Computed values

N12 predicts that C2H4N2NiSe4 [P21/c] (remark: doubtful) has a hole mass (harmonic mean over directions) of 3.768 m_e.

r2SCAN meta-GGA predicts that t-ZrO2 (remark: doubtful) has a hole mass (harmonic mean over directions) of 1.522 m_e.